Computed values

Ga2Al3Sb5 (Cm), Sn substituting for Sb (site 1 of 5), 1 in 15 by PBE+D3(BJ) (remark: doubtful: it includes the strain energy of another functional's geometry) → substitutional energy 0.68 eV
Sc4Ir7Si6 (Im-3m), Zr substituting for Sc, 1 in 8 by PET-OMAD-S (machine-learned potential) → substitutional energy 0.08 eV